Calculated properties

transition-state theory on r²SCAN+rVV10 gives the reaction O-H* + TiCl4 → O-TiCl3* + HCl on model SiOCH: methylated a-SiO<sub>2</sub>, 2.8 Si-CH<sub>3</sub> nm⁻², 1.4 OH nm⁻² (1.45 nm² surface unit cell, gas-phase pressure of 10 Pa) (remark: not checked against measurements; one patch of a glass that a learned potential made; the slab may have a lower form) a Arrhenius activation energy of desorption of the gaseous product (250 °C) of 0.22 eV, a log10 of the prefactor of desorption of the gaseous product in s⁻¹ (250 °C) of 14.3 and a log10 of the rate constant of desorption of the gaseous product in s⁻¹ (250 °C) of 12.2.